Calculated properties

| Formula | Symmetry | Functional | Volume [Å³/atom] |
|---|---|---|---|
| Al2 S1 Te1 | P4/mmm | DFT (r2SCAN) | 21 |